formula	space group	method	remark	E_mix (ref. Li2CaBr4 and Na2CaBr4, both C2/m) [meV/atom]
NaLiCaBr4	Cm	LDA	doubtful: it includes the strain energy of another functional's geometry	6.514